Calculated properties

| crystal | symmetry | system | method | remark | result |
|---|---|---|---|---|---|
| monoclinic Pb2TeO5 | C2/m, no. 12 | - | LAK | - | me* 0.61 m0 |
| monoclinic Mg3Sc2N4 | C2/c, no. 15 | - | DFT-PBE | - | me* 0.36 m0 |
| tetragonal ordered Zn2Ge0.5Si0.5O4 | I-4, no. 82 | under uniaxial strain of +1.5% in the [100] direction | DFT-PBEsol | - | me* 0.29 m0 |
| NiFePBr | - | sheet, uniaxial strain εyy = -0.8%, y in-plane and ⊥ shortest lattice vector | DFT-PBEsol | without LO-TO splitting | highest phonon wavenumber at q = 0 (without LO–TO splitting) 441 cm^-1 |
| orthorhombic ZrNbSi2 | Pmc21, no. 26 | - | DFT-PBE | - | N(E) within ~0.4 eV of EF 0.470 states/eV per atom |
| tetragonal Sr2RuNbO6 | P4/mmm, no. 123 | - | DFT-r2SCAN | - | magnetic moment 0.12 μB/atom |
| tetragonal ordered SrZr0.5Ti0.5O3 | P4/mmm, no. 123 | - | GW (G₀W₀@PBEsol) | - | calculated smallest valence-to-conduction band gap at the same k-point 4.042 eV |
| antiperovskite Ca3PbO | Pm-3m | - | HSE03 | - | calculated smallest valence-to-conduction band gap at the same k-point 0.236 eV |
| SnS2 | - | sheet | DFT-PBEsol | - | a-axis length 3.646 Å; mean nearest-neighbour (NN) spacing 2.570 Å; height difference Δz between the highest and lowest atoms 2.948 Å |
| trigonal NaMnFeF6 | P321, no. 150 | - | PBE+U | - | magnetic moment 0.00 μB/atom |
| trigonal AgCu2Au | P3m1, no. 156 | +1.2% biaxial strain parallel to (10-10) | DFT-PBEsol | doubtful | perpendicular strain ε⊥ along the (10-10) normal -1.149 % |
| Cd3In2GeO8 | Cm | - | HSE06@PBE | - | calculated bandgap energy 1.74 eV |